{"formula": "InGaZnO4 (amorphous, quench rate = 3 K/ps)", "case": "O atom (bonded to 1 In and 3 Ga; 2.48 Å from the defect) at interstitial H (charge -1; as a hydroxyl; nearest metals Zn at 2.5 Å, Ga at 2.7 Å, Ga at 2.8 Å, Zn at 2.8 Å and In at 2.9 Å)", "xc": "LAK on r2SCAN geometries", "remark": "such values missed their lab check; a learned potential made the glass; metals trap two of the electrons, and in HSE06 such forms are almost never as stable as charge +1", "nuclear quadrupole coupling constant C_Q of ¹⁷O [MHz]": -2.84}